[r2SCAN meta-GGA] Al₃BS₆ in P6₃, anion: S: energy of hydrolysis to H2S = -1.32 eV per H₂O